DFT results

optB86b-vdW gives Ir3Pt (I4/mmm) an average DOS within approximately ±0.2 eV of the Fermi level of 1.185 states/eV per atom.
rVV10 predicts that C8H8BrNS2 (P2_1) has a conduction-band effective mass of 2.19 mₑ.
LDA predicts that NbPd (P4/mmm) has an average DOS within approximately ±0.2 eV of the Fermi level of 0.775 states/eV per atom and a mean Fermi speed of 5.150 10⁵ m/s.
HSE06 gives perovskite Ti3AlN (+2.4% [001] uniaxial strain) a calculated bandgap of 0.00 eV.
HSE06 predicts that Al6 Ni1 Ti1 (C2) (-1.6% [100] uniaxial strain) has a volume per atom of 14.8 Å3/atom.
r²SCAN gives Ag1 Cu2 Sn4 (R-3m) a volume per atom of 21.4 Å3/atom.
PBEsol gives a 2D slab of thallium monofluoride a unit-cell parameter a of 5.202 Å, a lattice parameter b of 5.207 Å, an average nearest-neighbor distance of 2.435 Å and a height difference Δz between the highest and lowest atoms of 3.141 Å.
PBEsol+U+SOC gives Fe1 Ge1 Sm1 (P4/nmm) a magnetic moment of 1.85 μB/atom.
r²SCAN gives As2 B4 N1 P1 (P-4m2) a photon energy at which the absorption coefficient reaches 10 μm⁻¹ of 3.789 eV, a reflectance (589 nm) of 26.06 %, a n at 589 nm of 3.081, an extinction coefficient κ (λ = 589 nm) of 0.119, a n at 193 nm of 4.191 and an extinction coefficient κ (λ = 193 nm) of 2.609.
r²SCAN+D3(BJ) gives C8H6Se2 (P2_1/c) a calculated bandgap of 2.47 eV.
r²SCAN predicts that Ag1 Cu3 In5 (I-4m2) has a volume per atom of 20.2 Å3/atom.
PBEsol gives WPt4 (I4/m) an enthalpy of formation of -0.28 eV atom⁻¹.
HISS predicts that Ge2 Mg1 O5 Sn2 (Cm) (remark: doubtful: the cell's symmetry or starting geometry may have kept it from a lower structure) has a conduction-band effective mass of 0.51 mₑ.
SOGGA gives Ti5CrSn2O (Cm) (remark: doubtful: it includes the strain energy of another functional's geometry) an enthalpy of formation of -0.85 eV atom⁻¹.
HSE06+D3 predicts that carbon dioxide (Pnma) (at 2 GPa) has a unit-cell parameter a of 8.722 Å, a lattice parameter c of 3.572 Å, a theoretical density of 1.882 g/cm^3, an average nearest-neighbor distance of 1.161 Å, a minimum first-shell distance around C of 1.161 Å and a longest C bond length in the first coordination shell of 1.161 Å. As measured, CO2 (solid, Pa-3) at ambient pressure has a density of 1530 kg/m³, or 1.53 g/cm³ (194 K).
LDA predicts that V3IrN (Pm-3m) has a volume per atom of 11.4 Å3/atom.